| Crystal | Symmetry | System | Method | Theoretical electronic band gap [eV] | measured |
|---|---|---|---|---|---|
| ZrMo4 | - | (100) film, about 7 Å thick ({210} on the underlying cubic axes) | HSE12s+SOC | 0.00 | - |
| RuIr2Co2 | - | (0001)-oriented film, with a thickness of about 10 Å, orientation given in the ordered crystal's own axes | BEEF-vdW | 0.00 | - |
| monoclinic Ca2Hg2Zn3S7 | Cm, no. 8 | - | HSE | 2.42 | - |
| HfPt6Ga | P4/mmm | - | HISS | 0.00 | - |
| rhombohedral BeHgZn2S4 (11-20) surface | R3m, no. 160 | 9.4 Å slab | r²SCAN | 2.08 | - |
| rhombohedral indium sulfide (10-10) surface | R-3c, no. 167 | 7.6 Å slab | r²SCAN | 1.92 | bulk In2S3 (β, I41/amd): band gap = 2.1 eV (indirect) |
| monoclinic TiSnS4 (010) surface | P21/c, no. 14 | 9.2 Å slab | HISS | 1.30 | - |
| tetragonal Mg2Pt4Pd2B (101) surface | I4/mmm, no. 139 | 9.3 Å slab | r²SCAN+rVV10 | 0.00 | - |
| orthorhombic ordered AgCl0.5Br0.5 | Fmm2, no. 42 | - | HSE | 2.71 | - |
| rhombohedral Hf5ZrS3 | R3, no. 146 | - | HSE | 0.00 | - |
| tetragonal Ru2CuO6 | P42/mnm, no. 136 | - | BEEF-vdW | 0.00 | - |
| cubic Nb3Ga2C | P4132, no. 213 | - | HSE | 0.00 | - |
| tetragonal PdAg4Zn5 | P4/mmm, no. 123 | - | HSE12s | 0.00 | - |
| orthorhombic TiNi2Cu (100) surface | Pmmn, no. 59 | 4.2 Å slab | optPBE-vdW | 0.00 | - |
| D019 trinickel aluminide (0001) surface | - | 8.1 Å slab | mTASK | 0.00 | bulk Ni3Al (phase not stated): band gap = 0 eV (metallic, no gap) |
| orthorhombic ordered Hg0.6Zn0.4Te (100) surface | Imm2, no. 44 | 6.7 Å slab | r²SCAN+D4 | 1.39 | - |